Computed values

[HSE06] monoclinic hafnium dioxide, defect pair of substitutional Ba on the Hf site and substitutional S on the O site (Ba_Hf–S_O) (remark: the host may rearrange around Ba_Hf(0)): binding energy (positive if they attract) (Ba_Hf(0) + S_O(+2) → Ba_Hf–S_O(+2)) = 3.60 eV